Calculated properties

| Compound | Symmetry | System | Method | Remark | Result |
|---|---|---|---|---|---|
| CuCoAl | P-62m | - | EAM (force field) | - | volume 13.1 Å³/atom |
| beta-Al$_{2}$TiO$_{5}$ | #63 | Zr substitutional on Ti ($\mathrm{Zr_{Ti}}$), 1 of 6 replaced | DFT (r2SCAN) | - | substitution energy -0.38 eV |
| BaRuZnP | - | (100)-oriented slab, thickness: approx. 8 Å, indexing: ordered cell | DFT (r2SCAN) | - | work function 2.76 eV |
| (10$\bar{1}$0) Ta$_{2}$Ni$_{3}$Zn surface | #194 | 8.4 Å thick | DFT (r2SCAN) | - | work function 4.39 eV |
| (110) SrSb$_{2}$ surface | #11 | 9.5 Å thick | optB88-vdW | - | work function 4.25 eV |
| (10$\bar{1}$0) HfAu$_{2}$Al surface | #194 | 11.4 Å thick | DFT (r2SCAN) | - | surface energy 1.84 J/m2 |
| Ni$_{7}$Al | #225 | neutral Ni vacancy ($\mathrm{V_{Ni}}$) (next to 12 Ni), 32-atom supercell | DFT (r2SCAN) | - | mean outward shift of the defect site's first shell of neighbours -0.015 Å; largest shift of a host atom 0.015 Å |
| WSSe | #6 | 2D sheet, 2L | r2SCAN+D3(BJ) | - | mean distance to the nearest neighbour 2.444 Å; height between the outermost atoms 9.771 Å; mean spacing of the layers 6.410 Å |
| Ir$_{3}$Zn | #187 | - | DFT (r2SCAN) | - | density of states within about 0.4 eV of the Fermi level 0.926 states/eV per atom |
| LiVN$_{2}$ | #122 | neutral antisite vanadium on the Li sublattice, supercell size: 40 atoms, reference: pure elements | DFT (r2SCAN) | - | formation energy 0.22 eV |
| CuAg5As2S8 | C2 | - | PET-MAD-S 1.6 (machine-learned potential) | - | bulk modulus 57 GPa |
| Y3NiZn2Al3 | P-62m | (10-10) surface, 18.0 Å film | DFT (r2SCAN) | - | surface energy 1.38 J/m2 |
| MgCd$_{2}$ZnS$_{4}$ | #111 | - | DFT (LDA) | doubtful: it includes the strain energy of another functional's geometry | formation energy -0.92 eV/atom |
| YAl$_{3}$O$_{6}$ | - | (100)-oriented slab, around 10 Å in thickness, indices relative to the ordered structure's axes, outermost Al exchanged for In | HISS | doubtful: the cells may differ in a second way, such as a distortion that only some of them made, so their differences needn't come from the stated change | calculated band gap 3.67 eV |
| Co$_{3}$CuO | #221 | - | LDA (VWN) | - | net magnetic moment 0.75 μB/atom |
| TaPt$_{2}$S$_{2}$Se$_{4}$ | #8 | - | r2SCAN+D3(BJ) | - | mean spacing of the layers 5.705 Å |
| Y3InN2 | P63/mmc | Hf substituting for Y (6-fold site), 1 in 18 | DFT (PBEsol) | doubtful | density of states within about 0.4 eV of the Fermi level 0.417 states/eV per atom |
| TiIrGe | Pnma | (001) surface, 11.0 Å film | DFT (r2SCAN) | - | density of states within about 0.2 eV of the Fermi level 0.610 states/eV per atom |
| (100) CaIrSn$_{3}$ surface | #107 | 9.5 Å thick | WC | doubtful: it includes the strain energy of another functional's geometry | surface energy 0.70 J/m2 |
| Zn$_{2}$GaNO$_{2}$ | #36 | - | HISS | - | calculated smallest direct gap 3.448 eV; hole mass (harmonic mean over directions) 0.714 m_e |
| Sc3RhPd2Ga3 | P-62m | (10-10) surface, 19.0 Å film | DFT (PBEsol) | - | surface energy 1.79 J/m2 |
| LaRh$_{6}$Si$_{3}$Sb | #187 | neutral Si vacancy ($\mathrm{V_{Si}}$), 33-atom supercell | HISS | - | density of states within about 0.4 eV of the Fermi level 0.290 states/eV per atom |
| (100) Pd$_{2}$Au$_{6}$Al surface | #12 | 21.1 Å thick | vdW-DF3-opt2 | - | work function 5.26 eV |
| Ni3Sb | I4/mmm | (100) surface, 7.3 Å film | HISS | - | density of states within about 0.2 eV of the Fermi level 0.589 states/eV per atom |
| (110) NaAlF$_{4}$ surface | #63 | 7.1 Å thick | DFT (PBEsol) | - | electron affinity 1.90 eV |
| Zr$_{6}$RhSn | #200 | neutral Rh vacancy ($\mathrm{V_{Rh}}$), 32-atom supercell | DFT (r2SCAN) | - | density of states within about 0.4 eV of the Fermi level 1.058 states/eV per atom |
| Zr3CP | Cmcm | (100) surface, 6.9 Å film | DFT (r2SCAN) | - | density of states within about 0.2 eV of the Fermi level 0.718 states/eV per atom |
| MgAgCl$_{3}$ | #148 | - | DFT (r2SCAN) | - | volume 22.3 Å³/atom |
| La$_{2}$Co$_{3}$NiSi$_{4}$ | #21 | - | DFT (r2SCAN) | - | density of states within about 0.4 eV of the Fermi level 0.604 states/eV per atom; spin polarisation near the Fermi level 16.31 %; largest spin moment on one atom 1.208 μB |
| (001) AgInBi surface | #71 | 17.6 Å thick | PET-OMAD-S (machine-learned potential) | - | surface energy 0.74 J/m2 |
| (11$\bar{2}$0) RbNbCl$_{6}$ surface | #166 | 19.2 Å thick | DFT (LDA) | - | ionization energy 7.50 eV |
| Sc$_{2}$PdAg | #123 | - | OFR2 | - | density of states within about 0.4 eV of the Fermi level 0.778 states/eV per atom |